First-principles data

compound	space group	case	theory	remark	result	experiment
Al3 As1 P2	P3m1, trigonal	-	LDA	-	formation energy -0.56 eV/atom	-
Cu2Bi	P63/mmc	at 6 GPa	MS2	-	density of states within about 0.2 eV of the Fermi level 0.338 states/eV per atom	-
Ga2 In1 O6 Sc1	R3, rhombohedral	(0001) plane strained biaxially by -0.75%	r2SCAN	doubtful	hole mass (harmonic mean over directions) 1.911 m_e	-
In1 O3 Sc1	R3c, rhombohedral	(0001) plane strained biaxially by +2%	LDA	-	calculated band gap 2.66 eV	-
Pb4 Si3 Sn3	Cm, monoclinic	-	MACE-MPA-0 (machine-learned potential)	-	lowest optical phonon at the zone centre (negative if imaginary) 18.01 cm⁻¹	-
Al1 B2 N3	Cm, monoclinic	under an applied pressure of 6 GPa	r²SCAN+rVV10	-	volume 8.6 Å³/atom	-
rutile WO2	P42/mnm	-	AM05	-	density of states within about 0.2 eV of the Fermi level 0.283 states/eV per atom	-
P2 Ti1 V1	Imm2, orthorhombic	(010) plane strained biaxially by +1.6%	r2SCAN	-	volume 14.7 Å³/atom	-
Co3 Fe2 Ni3	P4mm, tetragonal	-	PBE	-	lattice constant a 3.549 Å; lattice constant c 7.077 Å; density 8.656 g/cm³; mean distance to the nearest neighbour 2.496 Å	-
N2 S1 Se1 Sn1	I-4m2, tetragonal	under uniaxial strain of -1% in the [110] direction	PET-MAD-S 1.6 (machine-learned potential)	-	volume 15.4 Å³/atom	-
B20 OsSi	-	-	PBE	-	Poisson's ratio (Hill average) 0.314	-
Au1 In1	Pm-3m, cubic	-	MACE-MPA-0 (machine-learned potential)	-	formation energy -0.12 eV/atom	Au1 In1 (phase not stated): formation enthalpy = -10.8 kcal/mol (298.15 K)
Mo1 S4 W1	-	ultrathin sheet, uniaxial strain of +4.5% in the sheet plane, transverse to the shortest primitive vector	HSEsol	-	ionization energy 6.22 eV	-
tetragonal Pt2Si	-	under uniaxial strain of +1.2% in the [100] direction	CHGNet 0.3.0 (machine-learned potential)	doubtful	energy relative to the unstrained cell 0.615 meV/atom; uniaxial stress, positive in tension 1.152 GPa	-
Bi4 Ge1 Te7	P-3m1, trigonal	+3.6% uniaxial deformation along [11-20], cell otherwise fixed	GFN1-xTB (tight binding)	-	energy relative to the unstrained cell 8.664 meV/atom; uniaxial stress, positive in tension 2.496 GPa	-
half-Heusler TiNiGe	F-43m	-	rSCAN	-	shear modulus (Hill average) 94.61 GPa; Young's modulus (Hill average) 237.5 GPa; elastic constant C11 270.7 GPa; elastic constant C12 107.3 GPa; elastic constant C44 104.3 GPa	-